Calculations on sigma-5 (310)[001] symmetric tilt grain boundary in fcc Cu with Si impurity (substituting for Cu 2.1 Å from the boundary plane, one solute atom per 0.81 nm²) with r²SCAN (remark: this method missed its lab check) yield a solute segregation energy, referenced to a substitutional site in bulk Cu (negative values favour segregation) of -0.04 eV.